{"compound": "JBW zeolite silicon dioxide", "system": "N at the O position (N_O) (site 2 of 4), 1 in 24", "method": "r2SCAN+D4", "total spin magnetic moment of the cell [μB]": 1, "maximum local spin moment [μB]": 0.604}
{"compound": "La2NaC3O9F", "space_group": "P-6m2, no. 187", "system": "N at the O position (N_O) (3-fold site), 1 in 27", "method": "r2SCAN", "total spin magnetic moment of the cell [μB]": 1, "maximum local spin moment [μB]": 0.450}
{"compound": "Zn7MgS4Se4", "space_group": "P1, no. 1", "system": "Cu at the Zn position (Cu_Zn) (site 2 of 7), 1 in 14", "method": "LDA", "remark": "doubtful", "total spin magnetic moment of the cell [μB]": 0.222, "maximum local spin moment [μB]": 0.071}
{"compound": "LuLa3O6", "space_group": "R-3, no. 148", "system": "neutral Lu interstitial (Lu_i), 40-atom cell", "method": "r2SCAN", "total spin magnetic moment of the cell [μB]": 1, "maximum local spin moment [μB]": 0.029}
{"compound": "PtK2C6N6", "space_group": "P-31m, no. 162", "system": "Al at the C position (Al_C), 1 in 18", "method": "PBEsol", "total spin magnetic moment of the cell [μB]": 1, "maximum local spin moment [μB]": 0.662}
{"compound": "MoTaSe2Te2", "space_group": "P3m1, no. 156", "system": "neutral Mo vacancy (V_Mo) (next to 3 Se and 3 Te), 36-atom cell", "method": "r2SCAN+rVV10", "remark": "doubtful", "total spin magnetic moment of the cell [μB]": 4.931, "maximum local spin moment [μB]": 0.488}
{"compound": "SrCa2Pt", "space_group": "Pnma", "system": "neutral Ca interstitial, 32-atom cell", "method": "r2SCAN", "remark": "doubtful: the moment doesn't fit the electron count, so bands are partly filled on this k-mesh", "total spin magnetic moment of the cell [μB]": 1.75, "maximum local spin moment [μB]": 0.045}
{"compound": "AuK4Cl3", "space_group": "Pm-3m, no. 221", "system": "S at the Cl position (S_Cl), 1 in 12", "method": "r2SCAN", "total spin magnetic moment of the cell [μB]": 1, "maximum local spin moment [μB]": 0.793}
{"compound": "Al4P2AsSb", "space_group": "P3m1", "system": "neutral Al vacancy (next to 1 As and 3 Sb), 72-atom cell", "method": "M11", "remark": "doubtful", "total spin magnetic moment of the cell [μB]": 1}
{"compound": "Au2KCs3P2", "space_group": "Pm, no. 6", "system": "neutral P vacancy (V_P) (site 1 of 2), 32-atom cell", "method": "r2SCAN", "remark": "doubtful: the moment doesn't fit the electron count, so bands are partly filled on this k-mesh", "total spin magnetic moment of the cell [μB]": 0.750, "maximum local spin moment [μB]": 0.034}
{"compound": "glaserite-type Ru2NaRb3O8", "system": "N at the O position (N_O) (2-fold site), 1 in 24", "method": "PBEsol", "total spin magnetic moment of the cell [μB]": 11, "maximum local spin moment [μB]": 0.839}
{"compound": "NpNaCO5", "space_group": "Pmn2_1, no. 31", "system": "neutral O vacancy (V_O) (site 3 of 4), 32-atom cell", "method": "MS1", "total spin magnetic moment of the cell [μB]": 10, "maximum local spin moment [μB]": 3.514}
{"compound": "PbSe2", "space_group": "I4/mcm", "system": "V substituting for Pb, 12.5% V", "method": "PBEsol", "remark": "doubtful: the moment doesn't fit the electron count, so bands are partly filled on this k-mesh", "total spin magnetic moment of the cell [μB]": 1.16, "maximum local spin moment [μB]": 1.263}
{"compound": "Ta3Nb4Fe", "space_group": "P4/mmm", "system": "neutral Fe vacancy, 32-atom cell", "method": "PBEsol", "remark": "doubtful", "total spin magnetic moment of the cell [μB]": 1.118}
{"compound": "strontium peroxide (SrO2)", "space_group": "Cmcm, no. 63", "system": "K at the Sr position (K_Sr), 1 in 12", "method": "r2SCAN", "total spin magnetic moment of the cell [μB]": 0.990, "maximum local spin moment [μB]": 0.184}
{"compound": "nickel metavanadate (NiV2O6)", "space_group": "Amm2, no. 38", "system": "N at the O position (N_O) (2-fold site), 16.7% N", "method": "r2SCANh", "total spin magnetic moment of the cell [μB]": 3, "maximum local spin moment [μB]": 1.762}
{"compound": "Sr2LiSiO4F", "space_group": "P2_1/m, no. 11", "system": "Zn at the Li position (Zn_Li), 1 in 4", "method": "r2SCAN+D3(BJ)", "total spin magnetic moment of the cell [μB]": 1, "maximum local spin moment [μB]": 0.147}
{"compound": "AuScO3", "space_group": "Cmmm, no. 65", "system": "neutral Au vacancy (V_Au) (site 2 of 2), 30-atom cell", "method": "PBEsol", "total spin magnetic moment of the cell [μB]": 1, "maximum local spin moment [μB]": 0.464}
{"compound": "Pt3Ti3GeSi2", "space_group": "Imm2, no. 44", "system": "neutral Ge vacancy (V_Ge), 36-atom cell", "method": "r2SCAN", "remark": "doubtful: the moment doesn't fit the electron count, so bands are partly filled on this k-mesh", "total spin magnetic moment of the cell [μB]": 0.893, "maximum local spin moment [μB]": 0.172}
{"compound": "lithium aluminum molybdate (LiAlMo2O8)", "space_group": "P-1, no. 2", "system": "vanadium at the Mo position (site 1 of 2), 1 in 8", "method": "PBEsol", "total spin magnetic moment of the cell [μB]": 1, "maximum local spin moment [μB]": 0.378}
{"compound": "Cd4ZnSeTe4", "space_group": "I-4m2", "system": "neutral Te-on-Cd antisite (next to 2 Se and 2 Te), 30-atom cell", "method": "LDA", "remark": "doubtful: the moment doesn't fit the electron count, so bands are partly filled on this k-mesh", "total spin magnetic moment of the cell [μB]": 1.747, "maximum local spin moment [μB]": 0.884}
{"compound": "stannite-type HgCu2SiTe4", "system": "Hf at the Hg position (Hf_Hg), 1 in 5", "method": "r2SCAN", "remark": "doubtful", "total spin magnetic moment of the cell [μB]": 0.500, "maximum local spin moment [μB]": 0.308}
{"compound": "LiTaO3", "space_group": "Cmcm", "system": "Sn substituting for Ta, 1 in 6", "method": "PBEsol", "total spin magnetic moment of the cell [μB]": 1, "maximum local spin moment [μB]": 0.499}
{"compound": "MoWSSe3", "space_group": "Pmm2, no. 25", "system": "neutral Mo-on-Se antisite defect (Mo_Se) (site 2 of 3), 48-atom cell", "method": "rVV10", "total spin magnetic moment of the cell [μB]": 2, "maximum local spin moment [μB]": 1.591}